DFT results

## In2O3 (Ia-3) with Nb on 1.56% of the In sites (4.8×10²⁰ cm⁻³), periodic array of neutral dopants, site beside 6 O, at the undoped r2SCAN lattice, site symmetry 2, no spin-orbit coupling
LAK on r2SCAN geometries results
remark: not checked against measurements
mean energy of the lowest Nb d level in the conduction band (above the valence band edge): 3.59 eV
bottom of the lowest Nb d level in the conduction band (above the valence band edge): 3.49 eV
top of the lowest Nb d level in the conduction band (above the valence band edge): 3.77 eV
filling of the lowest Nb d level in the conduction band: 0.0 %
share on Nb of the lowest Nb d level in the conduction band: 65 %